Computed values

Calculations on gaseous SeO2(OH)2⁺ (doublet, cation of: dihydroxodioxoselenium) with ωB97X-D3(BJ) yield a maximum Hirshfeld spin population on a single terminal O atom bonded to the central Se of 0.88 and a Hirshfeld N$_{α}$ − N$_{β}$ for each hydroxo ligand of 0.00.